According to PBEsol, a N-on-O substitution in GaInZnO₄ (space group R3m, #160) (ordered configuration, O site with Ga_3Zn_1 coordination, -1 charge state) (remark: its small supercell probably lowers the symmetry) has a distance from N to Ga (the 3 nearest Ga) of 1.88 Å, a stretching force constant between N and Ga (the 3 nearest Ga) of 12.0 eV/Å², a distance from N to Zn (the nearest Zn) of 2.24 Å and a stretching force constant between N and Zn (the nearest Zn) of 0.4 eV/Å². At the HSE06 level, a N-on-P substitution in GaP (zero net charge) shows a distance from N to Ga (the 4 nearest Ga) of 2.07 Å and a stretching force constant between N and Ga (the 4 nearest Ga) of 4.1 eV/Å². At the r²SCAN level, a N-on-As substitution in GaAs (zero net charge) shows a distance from N to Ga (the 4 nearest Ga) of 2.07 Å and a stretching force constant between N and Ga (the 4 nearest Ga) of 3.8 eV/Å².